First-principles data

* Si₂H₆* dissociation into SiH₃SiH₂* and H* on the Si-terminated (112) surface of tetragonal WSi₂ with 6.4 preadsorbed Br atoms per nm², 1.24 nm² cell: rev-vdW-DF2 (remark: this method missed its lab check on clean surfaces' barriers; the layer has a lower arrangement that the search missed; the saddle has no imaginary mode on a rigid slab; the surface itself rearranges; the saddle is mainly another motion than the bond's breaking) Ea,app (from the gas-phase reactant) 0.71 eV, ETS(covered) − ETS(clean), both relative to the gas phase 0.82 eV